1. Pd-Al compound Pd3Al [Pm-3m]: SCAN volume 14.3 Å³/atom